Computed values

According to MACE-MPA-0 (machine-learned potential), Ta2Co3NiSi6 in R3m, no. 160 has an elastic stiffness c44 of 63.03 GPa, a VRH Poisson's ratio of 0.351, a longitudinal wave velocity of the polycrystalline aggregate of 5.893 km s⁻¹, a transverse acoustic velocity v_T in polycrystalline form of 2.822 km s⁻¹ and an elastic-constant Debye temperature T_D of 391.1 K.
According to PET-OMat-S (machine-learned potential), Hf2Ir2Co2InSi in P-4m2, no. 115 has an elastic stiffness c44 of 29.65 GPa, a VRH Poisson's ratio of 0.389, a longitudinal wave velocity of the polycrystalline aggregate of 4.085 km s⁻¹, a transverse acoustic velocity v_T in polycrystalline form of 1.741 km s⁻¹ and an elastic-constant Debye temperature T_D of 233.3 K.
According to MACE-MPA-0 (machine-learned potential), Zr3Fe2Cu in P4/mmm, no. 123 has an elastic stiffness c44 of 32.25 GPa, a VRH Poisson's ratio of 0.355, a longitudinal wave velocity of the polycrystalline aggregate of 4.768 km s⁻¹, a transverse acoustic velocity v_T in polycrystalline form of 2.261 km s⁻¹ and an elastic-constant Debye temperature T_D of 297.1 K.
According to SevenNet-l3i5 (machine-learned potential), ScMnGe in P4/nmm has an elastic stiffness c44 of 30.74 GPa, a VRH Poisson's ratio of 0.344, a longitudinal wave velocity of the polycrystalline aggregate of 4.905 km s⁻¹, a transverse acoustic velocity v_T in polycrystalline form of 2.390 km s⁻¹ and an elastic-constant Debye temperature T_D of 311.3 K.
According to PET-OMat-S (machine-learned potential), CaCoC in P4/nmm, no. 129 has an elastic stiffness c44 of 28.32 GPa, a VRH Poisson's ratio of 0.213, a longitudinal wave velocity of the polycrystalline aggregate of 5.886 km s⁻¹, a transverse acoustic velocity v_T in polycrystalline form of 3.555 km s⁻¹ and an elastic-constant Debye temperature T_D of 466.8 K.
At the PET-OMat-S (machine-learned potential) level, Nb4Mo in R-3m, no. 166 shows an elastic stiffness c44 of 43.61 GPa, a VRH Poisson's ratio of 0.438, a longitudinal wave velocity of the polycrystalline aggregate of 4.972 km s⁻¹, a transverse acoustic velocity v_T in polycrystalline form of 1.653 km s⁻¹ and an elastic-constant Debye temperature T_D of 214.8 K.
At the SevenNet-0 (machine-learned potential) level, CrTiNbN3 in I4mm (remark: not the ground state) shows an elastic stiffness c44 of 47.94 GPa, a VRH Poisson's ratio of 0.362, a longitudinal wave velocity of the polycrystalline aggregate of 7.803 km s⁻¹, a transverse acoustic velocity v_T in polycrystalline form of 3.631 km s⁻¹ and an elastic-constant Debye temperature T_D of 566.1 K.
At the SevenNet-l3i5 (machine-learned potential) level, Zr3NiGa2Al3 in P-62m, no. 189 shows an elastic stiffness c44 of 48.28 GPa, a VRH Poisson's ratio of 0.356, a longitudinal wave velocity of the polycrystalline aggregate of 5.338 km s⁻¹, a transverse acoustic velocity v_T in polycrystalline form of 2.521 km s⁻¹ and an elastic-constant Debye temperature T_D of 327.1 K.